Simulation summary

Within PET-OMat-S (machine-learned potential), Mo3Rh in Pm-3n is found to have a K0 of 244 GPa. Within PET-OMat-S+D3(BJ) (machine-learned potential), monoclinic Hf3ZrPd4Ge4 in Pm is found to have a K0 of 164 GPa.